Simulation summary

Ga4Se3S (P63mc), -2.4% biaxial strain in the (0001) plane / SevenNet-0+D3(BJ) (machine-learned potential) / lowest optical phonon at the zone centre (negative if imaginary) 10.40 cm⁻¹
hexagonal BN, sheared by +1.5% between the [0001] and [1-100] axes / r2SCAN+rVV10 / lowest optical phonon at the zone centre (negative if imaginary) 52.66 cm⁻¹
In3AlAs4 (I-42m) / HSE06 / lowest optical phonon at the zone centre (negative if imaginary) 62.41 cm⁻¹
Y2ZnGeN4 (I-4), on the lattice of Sc2ZnGeN4 / PBEsol / lowest optical phonon at the zone centre (negative if imaginary) 98.54 cm⁻¹